Simulation summary

the study of doping limits (r2SCAN, against HSE06's band edges) predicts that ZrSnS3 in Pnma has an upper limit of the Fermi level under n-type doping, measured down from the CBM of -0.11 eV and a p-type Fermi level limit above E_v of 0.21 eV.
the study of doping limits (r2SCAN, against HSE06's band edges) predicts that cubic Lu2Sn2O7 (lutetium tin oxide) in Fd-3m has an upper limit of the Fermi level under n-type doping, measured down from the CBM of 0.45 eV, a p-type Fermi level limit above E_v of 1.14 eV and a lesser of the p-type doping limit above E_V and the n-type doping limit below E_C of 0.45 eV.